Simulation summary

- lutetium magnesium hafnium nitride (LuMgHf2N4) in #74: PBEsol mean atomic volume 11.6 Å3/atom
- Ba2FeSbS5 in #62: r²SCAN+rVV10 min. optical phonon freq. 48 cm^-1